Computed values

- H₃PO₄ attack on a SiF₃-OSi(OH)₃ cluster representing SiO₂ with Si–O bond rupture in aqueous medium, microsolvated by 2 extra waters, 1 mol/L etchant, associative route: ωB97M-V/SMD//B3LYP-D4 (remark: this method missed its lab check) electronic energy of the reactant complex relative to the isolated reactants -51.6 kJ mol⁻¹, electronic energy of the first transition state (Si-O bond formation) relative to the separated reactants -52.4 kJ mol⁻¹, ΔEel (separated reactants → INT1 adduct) -61.8 kJ mol⁻¹, electronic energy at the second saddle point (forming Si···O bond) with the separated reactants taken as zero -40.5 kJ mol⁻¹, electronic energy of the addition intermediate Int2 relative to the separated-reactant asymptote -59.7 kJ mol⁻¹, relative electronic energy of TS3 (transfer of 2 H, separated reactants = 0) -17.9 kJ mol⁻¹